Calculated properties

Compound & Space group & System & Method & Remark & Result \\
\hline
clean rutile TiO₂(110) surface & - & Cl atom (in ClMoO2; bonded to Mo, and to Ti of the surface) of the adsorbed product of the step MoO2Cl2 → MoO2Cl* + Cl*, coverage 0.87 per nm² & r²SCAN+rVV10 & the product may have lower forms & Cl–Mo bond length 2.43 Å; interatomic distance of the Cl-Ti bond (adsorbate to substrate) 2.60 Å; z − z(top heavy atom of the adsorbate-free surface) 1.2 Å \\
Ga-Zn-O in the amorphous phase (Ga:Zn at. ratio 5:1) & - & O atom (neighbours Ga at 1.88 Å (which has 4 O), Ga at 1.98 Å (4 O), Ga at 2.05 Å (5 O), Zn at 2.15 Å (4 O); 3.74 Å from the defect) at an O vacancy holding one H (charge -1; as H on metal; the missing O was bonded to 3 Ga; nearest metals Ga at 1.3 Å, Ga at 2.0 Å, Ga at 2.4 Å, Ga at 3.0 Å and Ga at 3.5 Å) & r2SCAN & not checked against measurements; a learned potential made the glass; metals trap two of the electrons, and in HSE06 such forms are almost never as stable as charge +1; without the cell's charged background, about 0.2 eV higher per unit of positive charge; with the core hole its sign may differ & initial-state oxygen 1s core-electron binding energy minus its mean value in the film without defects 0.50 eV; initial-state contribution to the O 1s binding energy shift, referenced to the same atom with no defect present 0.59 eV \\
hydrogen interstitial near the heterointerface of an amorphous HfO₂ film on amorphous SiO₂ & - & 0.4 Å into the amorphous SiO2 from interface 2, bonded to 1 O at charge +1, bonded to 1 Si at charge -1, Fermi level at the VBM of amorphous HfO2, against H2 molecules & r2SCAN & one site in one model; the H stays a proton, with its electrons on the stack's own atoms; not checked against measurements & ΔHf (q = 0) 1.76 eV \\
Si(100)-p(2×2) (clean, buckled dimers) & - & surface Si atom (bonded to 2 Si, and to O of the adsorbate; 0.5 Å below the adsorbate-free surface's top heavy atom) beside reacted N2O (split into N2 (with no bond to the surface) and O (on Si)), coverage 0.85 per nm² & r²SCAN ΔSCF on r²SCAN+rVV10 geometries & other products may be lower; less sure, as electrons probably drifted into a level that the hole pulls down & Si 2p3/2 BE (vs. E_vac of the adsorbate-free surface, one-point calibration to experiment) 105.41 eV; EB(Si 2p3/2) − EB(substrate Si 2p3/2) 1.16 eV; final-state contribution to the Si 2p3/2 core-level shift relative to the substrate peak 0.11 eV \\
bare Co(0001) & - & H2O adsorbed on a full inhibitor layer of aniline (bound by aniline → C6H6N* + ½ H2; 2.0 per nm²), 1.47 nm² cell & transition-state theory on r²SCAN+rVV10 & this method missed its lab check on layers' densities and losses; includes a rearrangement of the surface & Arrhenius activation energy of molecular desorption at 250 °C 0.70 eV; log10 of the pre-exponential factor for molecular desorption in s⁻¹ at 250 °C 15.5; log10 k_des (k_des in s⁻¹) for desorption of the intact molecule at 150 °C 7.1; log10 k_des (k_des in s⁻¹) for desorption of the intact molecule at 250 °C 8.7; log10 k_des (k_des in s⁻¹) for desorption of the intact molecule at 350 °C 9.8; log10 k_des (k_des in s⁻¹) for desorption of the intact molecule at 450 °C 10.5 \\
PdAl & P2₁3, No. 198 & Al vacancy (V_Al) & RPBE + transition-state theory with r²SCAN vibrations & the same calculation in r2SCAN missed its lab check on diffusion in compounds & log10 of the defect diffusion coefficient in cm²/s at 300 °C -9.8 \\
amorphous 1:1:2 indium-gallium-zinc oxide & - & In atom (neighbours O at 2.04, 2.12, 2.20 and 2.27 Å; nearest metal Zn at 2.99 Å; 2.3 Å from the defect) with the most spin in its sphere at an O vacancy (charge +1; the missing O was bonded to 1 In and 2 Zn; nearest metals Zn at 2.0 Å, Zn at 2.3 Å, In at 2.3 Å, Ga at 3.3 Å and Ga at 3.5 Å) & LAK on r²SCAN geometries & a learned potential made the glass; it may ionize in a larger cell; this form is never the stable one in HSE06 & s-channel spin population in the atom's projector augmented-wave sphere 0.076 electrons; p component of the local spin magnetization in the PAW sphere 0.036 electrons; local d spin magnetization in the PAW sphere 0.004 electrons \\
the 180° domain wall on (010) in polar orthorhombic (Pca21) Hf0.944Ti0.056O2 & - & with the tetragonal pattern kept and the polar layers in register, one random arrangement of 216 sites & LDA on r²SCAN+rVV10 geometries & not checked against measurements & EDW 402 mJ/m²; mean barrier for the wall to move one step, held flat (with oxygen staying in its cation tetrahedron) 66 mJ/m² \\
loss of I⁻ from AuI₂ on gas-phase electron attachment to leave neutral AuI & - & - & r²SCAN-D4//ωB97X-D3(BJ) & not checked against measurements; includes a large, rough spin-orbit shift & 0 K thermochemical limit for the reaction -0.68 eV \\
In₂O₃ (amorphous) & - & O atom (neighbours In at 2.09 Å (which has 6 O), In at 2.14 Å (5 O), In at 2.17 Å (6 O), In at 2.20 Å (5 O); 3.01 Å from the defect) at an O vacancy (charge 0; the missing O was bonded to 4 In; nearest metals In at 1.6 Å, In at 1.8 Å, In at 2.2 Å, In at 2.5 Å and In at 3.6 Å) & LAK on r²SCAN geometries & such values missed their lab check; a learned potential made the glass & ¹⁷O quadrupole coupling constant (C_Q) -1.63 MHz; electric-field-gradient (EFG) asymmetry η 0.24 \\
reaction cyclo[C(CCH)CCHCHCHCH]* → cyclo[C(C)CCHCHCHCH]* + CH* on Mo(110) precovered with 10.7 O per nm² & - & 1.12 nm² cell & harmonic transition-state theory on RPBE//rev-vdW-DF2 & the layer has a lower arrangement that the search missed; the barrier may be too high, as the path starts above the reactants' lowest state; the layer rearranges into a higher form than its reference, and a lower one may exist & log10 kb (s⁻¹ per site, unit coverages) at 300 °C -1.2 \\
amorphous HfO2 with 6.7 F per nm² & - & ligand transfer F* + SiCl4 → Cl* + SiFCl3, which hands Cl to a top Hf atom (originally bonded to 5 F and 1 O), 1.19 nm² cell & r²SCAN+rVV10 & one patch of a glass that a learned potential made; the surface is metastable, as it has a lower form & TS Bader partial charge on the reacting Hf atom 2.79 e; TS Bader partial charge on the reacting F atom -0.85 e; TS Bader partial charge on the reacting Si atom 3.04 e; TS Bader partial charge on the reacting Cl atom -0.69 e \\
Ta₃N₅ & Cmcm, No. 63 & Mo at the Ta position (Mo_Ta), on the 8f site with 6 N neighbours at a mean 2.09 Å & DD-RSH-CAM & - & nearest-neighbor Mo-N distance (charge state +1) 1.78 Å; off-centre displacement of the Mo atom at charge +1 0.13 Å; nearest-neighbor Mo-N distance (charge state 0) 1.78 Å; off-centre displacement of the Mo atom at charge 0 0.11 Å; nearest-neighbor Mo-N distance (charge state -1) 1.99 Å; off-centre displacement of the Mo atom at charge -1 0.07 Å \\
amorphous 2:1:2 indium-gallium-zinc oxide & - & In atom (neighbours O at 2.06, 2.17, 2.22 and 2.34 Å; H at 1.93 and 1.94 Å; nearest metal In at 2.88 Å; 1.93 Å from the defect) at an O vacancy holding two H (charge 0; as two H on metals; the missing O was bonded to 2 In and 2 Zn; nearest metals In at 2.2 Å, In at 2.2 Å, Zn at 2.6 Å, Zn at 3.1 Å and In at 3.7 Å) & r2SCAN & not checked against measurements; a learned potential made the glass; with the core hole its sign may differ & initial-state indium 1s core-electron binding energy minus its mean value in the film without defects -0.09 eV; initial-state contribution to the In 1s binding energy shift, referenced to the same atom with no defect present -0.36 eV \\
a-SiO₂ (4.1 OH/nm²) & - & tricarbonyl(2,3-dimethylbutadiene)ruthenium adsorbed on a full inhibitor layer of butylphosphonic acid (bound by BuPO3H2 + OH* → PC4H10O3* + H2O; 3.4 per nm²), less one molecule per cell,, 1.45 nm² cell & rev-vdW-DF2//r²SCAN+rVV10 & not checked against measurements; one patch of a glass that a learned potential made; the slab has a lower form & E_ads of the molecule (negative = bound) -0.73 eV \\
substitutional nitrogen impurity (N_O) in an amorphous oxide of Ga and Zn in the atomic ratio 1:5 & - & at an O site originally bonded to Ga at 1.82 Å, Zn at 1.94 Å, Zn at 2.07 Å, Zn at 2.11 Å & HISS & a learned potential made the glass; not checked against measurements, and a related check on crystals missed; one site in one model; includes a lasting rearrangement of the glass & reaction energy Er for occupying the vacant O site from ½N₂ (charge state going from 0 to -1, electron chemical potential at the CBM, negative if downhill) -0.30 eV; reaction energy Er for occupying the vacant O site from ½N₂ (charge state going from +2 to -1, electron chemical potential at the CBM, negative if downhill) -1.79 eV \\
silicon at the [11̄0] tilt Σ11 (113) symmetric coincidence-site-lattice grain boundary in FCC Cu & - & one solute atom per 0.85 nm² & r2SCAN & only its sign was checked against measurements & solute-induced change in the work of separation per solute atom in the Rice-Wang model, lowest-energy site on either fracture surface (negative = embrittling) -0.40 eV; solute-induced change in work of separation, with the solute at its most stable site on either fracture surface -0.08 J/m^2 \\
acetic acid adsorbed on Ru(0001), with a quarter layer of O in hcp hollows (2×2) & - & coverage 0.99 per nm², intact & vdW-DF2 & not checked against measurements & ΔE_ads (negative means binding) -0.97 eV \\
In-Ga-O in the amorphous phase (In:Ga at. ratio 1:1) & - & In atom (bonded to 5 O; 3.21 Å from the defect) at interstitial H (charge +1; as a hydroxyl; nearest metals Ga at 2.4 Å, In at 2.6 Å, In at 2.6 Å, In at 2.9 Å and In at 3.2 Å) & r2SCAN & such values missed their lab check, which had only other elements; a learned potential made the glass & ¹¹⁵In quadrupole coupling C_Q (eQV_zz/h) -174 MHz; electric-field-gradient (EFG) asymmetry η 0.76 \\
lone Mn atom on a substrate-free pristine 1T-PtSe₂ single layer & - & - & RPBE on r²SCAN+rVV10 geometries & the same calculation in r2SCAN+rVV10 missed its lab check; may not be converged & maximum binding energy over all sites, relative to the free atom (positive = bound) 2.05 eV; transition-state energy relative to the isolated atom, for passage through the sheet -0.67 eV \\
loss of F⁻ from SiF₂Br on gas-phase electron attachment to leave neutral SiFBr & - & - & PBE0-D3(BJ)//ωB97X-D3(BJ) & not checked against measurements & 0 K thermochemical limit for the reaction 1.38 eV \\
gas-phase reaction WCl(NH2)5 → W(NH2)5 + Cl & - & - & r²SCAN-D4//PBE0-D3(BJ) & - & bond strength as the dissociation enthalpy at T = 298 K 292.5 kJ mol⁻¹ \\
a free-standing (101) film of 7 cation layers cut from polar orthorhombic (Pca21) ZrO2 & - & polar axis c, bare & r²SCAN+rVV10 & not checked against measurements & energy of the parent bulk crystal relative to the bulk monoclinic (P21/c) phase 34.8 meV per cation \\
wurtzite Al0.67Sc0.33N with Y on 16.7% of the cation sites & - & (0001) film at -2% biaxial strain, one quasi-random Al24Sc16Y8N48 cell, single domain & PBEsol & not checked against measurements & elastic constant C11 250 GPa; elastic constant C12 151 GPa; elastic constant C13 131 GPa; elastic constant C33 177 GPa; elastic constant C44 76 GPa \\
loss of a C atom from CCN* to the Co/Si-terminated CoSi(100) surface, leaving CN* + C* & - & - & harmonic transition-state theory on rev-vdW-DF2 & this method missed its lab check on barriers & log10 k_fwd (s⁻¹) at 200 °C -4.0; log10 k_fwd (s⁻¹) at 300 °C -0.9; log10 k_fwd (s⁻¹) at 400 °C 1.3 \\
low-density a-InGaZnO₄ (ρ = 4.75 g/cm³) & - & Ga atom (bonded to 4 O; 3.72 Å from the defect) at an O vacancy holding two H (charge 0; as two H on metals; the missing O was bonded to 2 In, 1 Ga and 1 Zn; nearest metals In at 2.0 Å, Ga at 2.3 Å, In at 2.5 Å, Zn at 2.5 Å and Zn at 3.4 Å) & LAK on r²SCAN geometries & such values missed their lab check; a learned potential made the glass & ⁷¹Ga quadrupolar coupling constant C_Q -25.0 MHz \\
Ga-Zn-O in the amorphous phase (Ga:Zn at. ratio 1:2) & - & Zn atom (neighbours O at 1.94, 1.95, 1.98 and 2.17 Å; nearest metal Ga at 3.01 Å; 5.29 Å from the defect) at an O vacancy holding one H (charge 0; as H on metal; the missing O was bonded to 2 Ga and 1 Zn; nearest metals Zn at 1.9 Å, Ga at 2.0 Å, Ga at 2.0 Å, Zn at 2.5 Å and Ga at 3.3 Å) & HSE06 on r²SCAN geometries & not checked against measurements; a learned potential made the glass; it may ionize in a larger cell; the isotropic part lacks core polarization; this form is never the stable one in HSE06 & isotropic value of the ⁶⁷Zn hyperfine A tensor 27.6 MHz; ⁶⁷Zn hyperfine coupling Axx (smallest-magnitude principal value) 26.6 MHz; intermediate-magnitude ⁶⁷Zn A-tensor principal component 27.1 MHz; zinc-67 principal hyperfine parameter A of largest magnitude 29.1 MHz \\
oxygen vacancy (V_O) in amorphous indium gallium zinc oxide with In:Ga:Zn = 2:1:3 & - & 162-atom sample no. 5 & HISS + transition-state theory with r²SCAN prefactors & a learned potential made the glass; not checked against measurements & lg(D / cm² s⁻¹) at 100 °C, Fermi level at EC, with trapping at charge 0 -21.7; lg(D / cm² s⁻¹) at 200 °C, Fermi level at EC, with trapping at charge 0 -17.6; lg(D / cm² s⁻¹) at 300 °C, Fermi level at EC, with trapping at charge 0 -15.0; lg(D / cm² s⁻¹) at 400 °C, Fermi level at EC, with trapping at charge 0 -13.1 \\
bare W(110) & - & WCl5 adsorbed on a full inhibitor layer of acetylacetone (enol) (bound by Hacac → C5H7O2* + ½ H2; 2.7 per nm²), less one molecule per cell,, 1.48 nm² cell & transition-state theory on optB88-vdW//r²SCAN+rVV10 & not checked against measurements; with estimated vibrations & Arrhenius activation energy of molecular desorption at 400 °C 5.41 eV; log10 k_des (k_des in s⁻¹) for desorption of the intact molecule at 250 °C -34.6; log10 k_des (k_des in s⁻¹) for desorption of the intact molecule at 400 °C -22.9; log10 k_des (k_des in s⁻¹) for desorption of the intact molecule at 550 °C -15.6 \\
Ca₆Cu₂Sn₇ & C2/m, No. 12 & r2SCAN structure, axes b < c < a & HSE06 + Boltzmann transport with a constant mean free path & not checked against measurements & transverse Lorentz-force magnetoresistance Δρ/ρ (mean over three axes, B × MFP = 100 T nm) 3.4 %; transverse Lorentz-force magnetoresistance Δρ/ρ (mean over three axes, B × MFP = 1000 T nm) 80 %; orbital Δρ∥/ρ0 averaged over three axes at Bℓ = 100 T·nm 1.8 %; orbital Δρ∥/ρ0 averaged over three axes at Bℓ = 1000 T·nm 23 % \\
β-Si₃N₄ & - & Re at the Si position (Re_Si), charge -1, atom: N with 2 Si at 1.68 to 1.69 Å and 1 Re at 1.90 Å, 1.9 Å from the defect & r²SCAN ΔSCF & such values missed their lab check & N 1s XPS chemical shift vs. the equivalent site in the defect-free crystal -0.95 eV; N 1s BE shift referenced to the mean over N sites in the pristine host -1.25 eV; initial-state term of ΔEB(N 1s) (defective minus perfect crystal, same site) -0.55 eV; final-state contribution to the N 1s core-level shift relative to the same site in the perfect crystal -0.40 eV \\
BPSG oxide with atomic ratios B/Si = 3/14 and P/Si = 2/14 (simulation cell Si₂₈B₆P₄O₇₅) & - & reaction B-O + NH3 → B-NH2 + H-O of one molecule with one B-O bond, at one 1.35 Å bond picked as typical, with the attacked B bonded to 3 O, and the leaving O to 1 B and 1 Si at an angle of 149° to the bond & transition-state theory on r²SCAN+rVV10 & not checked against measurements; the glass is a bond-switching model; other bonds change too; may be several orders of magnitude too high; includes the molecule's move from another atom, where it may react more easily; no tunnelling or back reaction & log10 rate coefficient (s⁻¹, molecule already at the bond, 25 °C) -14.0 \\